Simulation summary

With r²SCAN+rVV10, we obtain for butanoic acid adsorbed on clean ruthenium (0001) surface (1.01 nm² cell) a shortest distance from the molecule's O to the surface's Ru of 2.14 angstrom, a largest relative O–H bond length change (elongation) in the adsorbed molecule of 4 % and a Q_Bader(adsorbate) of -0.05 e.
With transition-state theory on r²SCAN+rVV10, we obtain for the reaction [C5H9O2]* + Hf(NMe2)4 → NMe2* + [C5H9O2]Hf(NMe2)3 (Hf(NMe2)4 = tetrakis(dimethylamido)hafnium) at a full inhibitor layer of pivalic acid (bound by tBuCOOH + OH* → C5H9O2* + H2O; 2.8 per nm²), less one molecule per cell, on a-SiO2 (4.1 OH/nm²) (1.45 nm² cell, gas at 10 Pa) (remark: not checked against measurements; an unconfirmed saddle; one patch of a glass that a learned potential made; the separated products may be too high; the slab has a lower form; with estimated vibrations) a log10 of the net turnover frequency in s⁻¹ at 150 °C, neglecting competing reactions of -9.1, a log10 of the net turnover frequency in s⁻¹ at 250 °C, neglecting competing reactions of -8.4 and a log10 of the net turnover frequency in s⁻¹ at 350 °C, neglecting competing reactions of -7.9.